Computed values

crystal  symmetry  case  method  remark  result
Mg-Ta co-doped m-Hf0.5Zr0.5O2 (P21/c), 3.12 cat% Mg and 6.25 cat% Ta  -  stress-free, Zr15Hf14Ta2MgO64 SQS supercell, one configuration  PBEsol  not checked against measurements  theoretical bandgap (counting any defect levels) 3.53 eV
ferroelectric SrBi2Ta2O9  -  point defect C_{Bi}  HSE06  -  distance between C and its nearest neighbor O in the +1 charge state 1.25 Å; C dopant offset from the lattice site at q = +1 1.63 Å
a shorted capacitor of wurtzite Ga0.67Sc0.33N (0001) between Re(0001) electrodes  -  8 cation planes thick, ordered alloy with zigzag chains of the rarer cation, hcp Re strained to fit the film, single domain  r2SCAN+rVV10  not checked against measurements; an interface reacted  out-of-plane polarization at the film center normalized to the bulk value 101 %
cubic diamond (C)  -  Be_{C}-V_{C} associate, charge +1, spin 1/2, about Cs symmetry, nucleus: C with 3 C at 1.50 to 1.51 Å and 1 Be at 2.03 Å, with the most spin  HSE06  may not be the lowest state of this charge  ¹³C hyperfine A-tensor eigenvalue closest to zero 45.1 MHz; A(¹³C) principal value (second largest in magnitude) 46.2 MHz; largest-magnitude principal value of the ¹³C hyperfine tensor 136 MHz; part of the ¹³C hyperfine constant a_iso due to core-electron spin polarization -33.8 MHz
zircon-type HfSiO4  -  Al_{Si}-P_{Si} associate, ground-state configuration in each charge state  HSE06  the supercell may bias an open shell's anisotropy; not checked against measurements  slope of defect formation energy vs. (001) biaxial tensile strain, charge state +1, Fermi level at VBM -52 meV/%; strain derivative of the defect formation energy for uniaxial stress along [100] (tensile strain positive), charge state +1, EF at the VBM, minimum over defect orientations -58 meV/%; maximum strain derivative of the defect formation energy over orientations, uniaxial tension along [100], charge state +1, Fermi level at the VBM 9 meV/%
reactant complex of the gas-phase protolysis Al(CH3CH(CH3)O)(CH3)2 + CH3CH2OH → Al(CH3CH(CH3)O)(CH3CH2O)(CH3) + CH4  -  singlet state  PBE0-D3(BJ)//ωB97X-D3(BJ)  not checked against measurements  ΔH(298 K) relative to separated reactants -85.2 kJ mol⁻¹
β-Ga2O3  C2/m  V_{Ga}-H_{i} associate, at the Ga site with 4 O neighbors (average distance 1.84 Å), spin moment 2 μB in the 0 charge state and 1 μB in the -1 charge state, with the 0 charge state in a metastable structure  HISS  one charge is never the lowest (negative U); the spin is unsure; such barriers missed their lab check, and real ones can be far lower  electron capture barrier from Marcus theory (initial charge state 0) 0.92 eV
Si30B8O72 model of borosilicate glass with four B for every 15 Si  -  reaction B-O + HCl → B-Cl + H-O of one molecule with one B-O bond, single site picked for low TS energy, d(B–O) = 1.37 Å, attacked B coordination 3 O, leaving O coordination 1 B + 1 Si, ∠B–O–Si = 130°  r2SCAN on r2SCAN+rVV10 geometries  barely checked against measurements; the glass is a bond-switching model; probably about 0.2 eV too low, to judge by coupled cluster on molecules; the attacked bond doesn't fully break  E(TS) − E(free molecule) − E(empty glass) 0.67 eV; Ea (from the molecule's lowest state next to the bond) 0.91 eV